According to the learned potential PET-MAD (at r2SCAN's structures), NbTa2Si (I-4) has a ML-potential formation energy E_form of -0.466 eV per atom, a ΔE vs. the mixture or the other trial (MLIP) of 17 meV per atom and a ML-potential pressure P at the DFT lattice parameters of 0.1 GPa.